TlCuTe (101) surface (space group P4/nmm, no. 129) by r²SCAN+rVV10 (remark: perhaps lowered by a distortion) → surface energy γ 0.25 J/m2
Ba3Bi2O6 (space group I4/mmm), (101) surface by r2SCAN → surface energy γ 0.26 J/m2
NbNiAl (space group Amm2, no. 38) by r2SCAN → mass density 7.02 g/cc, energy above the convex hull of competing phases 34 meV per atom, E_coh 5.36 eV atom⁻¹, density of states at the Fermi level 0.76 per eV per atom
ordered MoSe₀.₅S₁.₅ (0001) surface (space group P3m1, no. 156) by band alignment in G0W0 (on r²SCAN's bands) (remark: from the mean of two unlike faces) → IP (G0W0, most stable surface) 5.65 eV, electron affinity χ at the G_0W_0 level 4.49 eV